DFT results

| Compound | Symmetry | Method | Result |
|---|---|---|---|
| Sr2AgSbO6 | I4/m | TM | hole eff. mass (directional harmonic avg.) 1.045 m0 |
| Ga6P5As | C2, monoclinic | PBEsol | hole eff. mass (directional harmonic avg.) 0.187 m0; arithmetic mean of the Voigt and Reuss shear moduli 51.37 GPa; polycrystalline Young's modulus (Hill) 127.5 GPa; Poisson's ratio (Voigt–Reuss–Hill average) 0.241; empirical-model Hv 7.756 GPa; longitudinal acoustic velocity (polycrystalline average) 5.870 km s⁻¹ |